Simulation summary

Formula & Space group & Theory & Average nearest-neighbor distance for gallium atoms [Å] \\
\hline
Ga₆N₃P₂As & No. 6 & r2SCAN & 1.999 \\